First-principles data

compound, system, functional, remark, result
Si(100)-(2×1) with Cl-saturated dimers (1 Cl on each dimer Si), "one impact of a neutral 25 eV Kr atom, normal incidence at 0 K, aimed 0.1 Å off the highest Si, the path missing an Cl 1.9 Å above the top by 0.75 Å and a top-level Si by 0.10 Å", r2SCAN molecular dynamics, "one trajectory, not a mean", "greatest depth of the Kr (below the host's highest atom, negative above it) -0.40 Å; closest approach of the projectile to any Cl atom 1.92 Å; closest approach of the projectile to any Si atom 2.50 Å; greatest recoil energy of any of the slab's Si atoms 2.00 eV; greatest recoil energy of any of the slab's Cl atoms 13.60 eV"
p(2×1)-O/Mo(110) with O at 0.5 ML in 3-fold hollow sites, "one impact of a neutral 25 eV Kr atom, perpendicular incidence, target point 0.1 Å from the highest Mo, line 1.77 Å from O lying 1.1 Å above the top and 1.78 Å from O lying 1.1 Å above the top, substrate at 0 K", r2SCAN molecular dynamics, "one trajectory, not a mean", "greatest depth of the Kr (below the host's highest atom, negative above it) -1.51 Å; closest approach of the projectile to any Mo atom 1.75 Å; closest approach of the projectile to any O atom 2.18 Å; greatest recoil energy of any of the slab's Mo atoms 13.60 eV; greatest recoil energy of any of the slab's O atoms 0.71 eV"